Calculations on a surface Cu atom (bonded to 9 Cu, and to O of the adsorbate; 0.1 Å above the adsorbate-free surface's top heavy atom) beside intact adsorbed SiMe3(OH) on bare Cu(111) slab (at a coverage of 1.14/nm²) with r²SCAN+rVV10 yield a shortest Cu-Cu bond distance of 2.53 Å, an upper end of the Cu–Cu bond-length range of 2.56 Å and a Cu–O bond length to the adsorbate of 2.16 Å.